DFT results

Compound	Space group	Case	Method	Mean transverse strain ε_trans [%]
CrFe5Al4	P4/mmm	+1.5% uniaxial strain along [001]	GGA-PBEsol	-0.476
LiNbO3-type MgTiO3	R3c	+1.5% uniaxial strain along [1-100]	HSE	-0.418
FeIr6Cu	P4/mmm, tetragonal	-3.6% [110] uniaxial strain	r²SCAN	1.087
HfTa2Ge2	P4/mbm, tetragonal	-1% [110] uniaxial strain	r²SCAN	0.280
V2PdAuS4	P312, trigonal	+1% [0001] uniaxial strain	r²SCAN	-0.340
Sb2Se2Te	R-3m, rhombohedral	+2% [11-20] uniaxial strain	HSE06+D3	-0.649
chalcopyrite-type CuPN2	-	-1.6% [001] uniaxial strain	HSE	0.631
In3AlP4	R-3m	-1.5% uniaxial strain along [0001]	r²SCAN	0.515
NbAg3	P4/nmm, tetragonal	-0.5% [001] uniaxial strain	r²SCAN	0.155
Ti3Co3Ge2Si	P-62m, hexagonal	-2% [11-20] uniaxial strain	GGA-PBEsol	0.619
Ti3Pd2PtIn3	P-62m, hexagonal	+3.6% [0001] uniaxial strain	r²SCAN	-1.114
Mo2GaC MAX phase	P63/mmc	-2.4% uniaxial strain along [0001]	r²SCAN	1.087